{"compound": "IrRh2P3I5Cl", "space_group": "Cm, no. 8", "method": "r2SCAN+rVV10", "remark": "doubtful: it includes the strain energy of another functional's geometry", "ΔH_mix relative to Rh3P3I5Cl (P31m) and Ir3P3I5Cl (P31m) [meV/atom]": -2.089}
{"compound": "TlMgInI2Br4", "space_group": "C2, no. 5", "method": "hybrid DFT (HSE06)", "formation energy from the elements [eV per atom]": -1.1}
{"compound": "GaSeCl", "space_group": "P2_1/m, no. 11", "method": "HSE06+D3", "calculated Eg [eV]": 3.2}
{"compound": "BaSb2B2O7", "space_group": "R32, no. 155", "method": "DFT (r2SCAN)", "volume per atom [Å³ per atom]": 14}
{"compound": "PbMnF6", "space_group": "R-3, no. 148", "method": "DFT (r2SCAN)", "hole effective mass (harmonic mean over directions) [mₑ]": 3.240, "largest on-site spin moment [μB]": 2.575}
{"compound": "ScCu2GaO4", "space_group": "P-3m1, no. 164", "method": "DFT (r2SCAN)", "remark": "doubtful", "phonon thermal conductivity along the c-axis at 300 K [W/m·K]": 23.98}
{"compound": "Ca2TaO4", "space_group": "I4/mmm, no. 139", "system": "at 2 GPa", "method": "HSE12", "density of states within about 0.2 eV of the Fermi energy [states/eV per atom]": 0.225}
{"compound": "FeCoS2", "space_group": "P-4m2, no. 115", "system": "on the lattice of MnCoS2", "method": "r2SCAN+rVV10", "softest optical mode frequency at q = 0 (negative if unstable) [cm⁻¹]": 237.3}